Computed values

According to r²SCAN, Ta6AlBi (F4132) has a cell volume per atom of 18.4 Å^3/atom.
At the r2SCAN+U level, Li7GaCr6O14 (R-3) shows a ΔEf of -2.39 eV per atom.